Simulation summary

Rb₃KCu₂Sb₂ (rubidium potassium copper antimonide) (Pm), -2.4% [100] uniaxial strain by DFT (r2SCAN) -> energy relative to the unstrained cell 0.588 meV/atom, uniaxial stress, positive in tension -0.239 GPa
KNaPH (P3m1), -1.5% [112̄0] uniaxial strain by PET-OMat-S (machine-learned potential) -> energy relative to the unstrained cell 0.489 meV/atom, uniaxial stress, positive in tension -0.457 GPa
NaLiRaSnSe4 (I-4), -1.6% biaxial strain in the (001) plane by PET-MAD-S 1.6 (machine-learned potential) -> energy relative to the unstrained cell 2.772 meV/atom, mean in-plane stress, positive in tension -0.920 GPa
indium(I) bromide (Cmcm), (010)-plane biaxial strain: -3% by DFT (PBEsol) -> energy relative to the unstrained cell 8.639 meV/atom, mean in-plane stress, positive in tension -1.419 GPa
Fe2PtNi3 (P4/mmm), -2.4% biaxial strain in the (001) plane, other dimensions held by PET-OMat-S (machine-learned potential) -> energy relative to the unstrained cell 19.67 meV/atom, mean in-plane stress, positive in tension -11.53 GPa
Co₂SiGe (Cm), +0.8% [001] uniaxial strain by MACE-MPA-0 (machine-learned potential) -> energy relative to the unstrained cell 0.583 meV/atom, uniaxial stress, positive in tension 1.855 GPa
AgCd₂GaSe₄ (silver cadmium gallium selenide) (Cm), (010)-plane biaxial strain: +2% by DFT (PBEsol) -> energy relative to the unstrained cell 4.488 meV/atom, mean in-plane stress, positive in tension 1.473 GPa
TlSnSbBr6 (P312), -2.4% biaxial strain in the (0001) plane by PET-OMAD-S (machine-learned potential) -> energy relative to the unstrained cell 2.818 meV/atom, mean in-plane stress, positive in tension -0.494 GPa
CrIr₃ intermetallic (P6₃/mmc), +1.5% [0001] uniaxial strain by DFT-LDA (remark: doubtful) -> energy relative to the unstrained cell 5.577 meV/atom, uniaxial stress, positive in tension 9.210 GPa
In₅P₃Sb₂ (Imm2), (001)-plane biaxial strain: +4.5% by GAM -> energy relative to the unstrained cell 24.05 meV/atom, mean in-plane stress, positive in tension 2.651 GPa
Sb₄Te₄Se₃S (P1), -2% [010] uniaxial strain by DFT (PBEsol) -> energy relative to the unstrained cell 1.274 meV/atom, uniaxial stress, positive in tension -0.691 GPa
Sr₃TiAl₂O₉ (strontium titanium aluminum oxide) (P3̄m1), +1% [0001] uniaxial strain by CHGNet 0.3.0 (machine-learned potential) -> energy relative to the unstrained cell 0.648 meV/atom, uniaxial stress, positive in tension 1.827 GPa
TaNbMn₂Ni₄ intermetallic (P4/mmm), +1% strain along [001], no Poisson relaxation by MACE-MPA-0 (machine-learned potential) -> energy relative to the unstrained cell 1.237 meV/atom, uniaxial stress, positive in tension 3.009 GPa
NbWTe₄ (niobium tungsten telluride), sheet, in-plane uniaxial ε = +2%, ⊥ shortest lattice translation by PET-OMAD-S (machine-learned potential) -> energy relative to the unstrained cell 2.675 meV/atom, uniaxial stress, positive in tension 1.157 N/m
LaYNi₄Ga₂ intermetallic (P6̄m2), (0001)-plane biaxial strain: +3.6% by SevenNet-0 (machine-learned potential) -> energy relative to the unstrained cell 17.41 meV/atom, mean in-plane stress, positive in tension 4.344 GPa
Fe₃CoPt₄Ni₄ intermetallic (Pmm2), applied [001]–[100] shear of +1.8% by EAM (force field) -> energy relative to the unstrained cell 1.128 meV/atom, shear stress 1.673 GPa
Zn₃Al₂S₅Se (R3), (0001)-plane biaxial strain: +2% by PET-OMat-S (machine-learned potential) -> energy relative to the unstrained cell 5.363 meV/atom, mean in-plane stress, positive in tension 1.911 GPa
Ca₄Bi₄O₈IBr₃ (Cm), (010)-plane biaxial strain: -0.5% by MACE-MPA-0 (machine-learned potential) -> energy relative to the unstrained cell 0.333 meV/atom, mean in-plane stress, positive in tension -0.502 GPa
ScAlCl₆ (scandium aluminum chloride), sheet, +3% equibiaxial in-plane strain by PET-OMat-S (machine-learned potential) -> energy relative to the unstrained cell 9.110 meV/atom, mean in-plane stress, positive in tension 1.090 N/m
MnCoPd₂Ni₂ intermetallic (P2/m), +0.75% [010] uniaxial strain by hybrid DFT (HSE06) (remark: doubtful) -> energy relative to the unstrained cell 0.376 meV/atom, uniaxial stress, positive in tension 1.137 GPa
Cu₃Ag₃In₂ intermetallic (R3̄m), +3% biaxial strain in (101̄0), no Poisson relaxation by DFT (PBEsol) (remark: doubtful) -> energy relative to the unstrained cell 19.37 meV/atom
AuCoO₂ (gold cobalt oxide) (P6₃/mmc), -0.75% [0001] uniaxial strain by MS-PBEl -> energy relative to the unstrained cell 0.697 meV/atom, uniaxial stress, positive in tension -2.641 GPa
NaLi₃Au₄Br₈ (sodium lithium gold bromide) (R3̄m), (0001)-plane biaxial strain: +2.4% by PET-MAD-S 1.6 (machine-learned potential) -> energy relative to the unstrained cell 2.145 meV/atom, mean in-plane stress, positive in tension 0.489 GPa
TiVWCo9 (R3m), -1.2% biaxial strain in the (11-20) plane by PET-OMat-S (machine-learned potential) -> energy relative to the unstrained cell 4.479 meV/atom, mean in-plane stress, positive in tension -5.388 GPa
calcium orthostannate (Pbam), (100)-plane biaxial strain: +1% by DFT (r2SCAN) -> energy relative to the unstrained cell 1.969 meV/atom, mean in-plane stress, positive in tension 2.651 GPa
SiC₂N₄ (Pn3̄m), +3% biaxial strain in (001), no Poisson relaxation by DFT (PBEsol) -> energy relative to the unstrained cell 22.54 meV/atom, mean in-plane stress, positive in tension 5.843 GPa
Mo₂VSi₂ (molybdenum vanadium silicide) (P4/mbm), (001)-plane biaxial strain: +2.4% by PET-MAD-S 1.6 (machine-learned potential) -> energy relative to the unstrained cell 14.06 meV/atom, mean in-plane stress, positive in tension 6.488 GPa
LiNbO3-type zinc metatitanate, applied [0001]–[11̄00] shear of +2.25% by rigid-ion Morse (force field) -> energy relative to the unstrained cell 1.517 meV/atom, shear stress 2.131 GPa
In₂HfBr₂I₄ (C2/m), (100)-plane biaxial strain: +3% by DFT (PBEsol) -> energy relative to the unstrained cell 4.946 meV/atom, mean in-plane stress, positive in tension 0.670 GPa
BaRh₃Zn₂ intermetallic (P6/mmm), -3.6% biaxial strain in (0001), no Poisson relaxation by r2SCAN+SOC -> energy relative to the unstrained cell 42.45 meV/atom, mean in-plane stress, positive in tension -11.52 GPa
sulfur (P3₂21), +1% [0001] uniaxial strain by PET-OMat-S+D3(BJ) (machine-learned potential) -> energy relative to the unstrained cell 0.895 meV/atom, uniaxial stress, positive in tension 1.239 GPa
C₁₂H₈O₄S₄ (C222₁), (001)-plane biaxial strain: +1.2% by r2SCAN+D3(BJ)-ATM -> energy relative to the unstrained cell 0.497 meV/atom, mean in-plane stress, positive in tension 0.571 GPa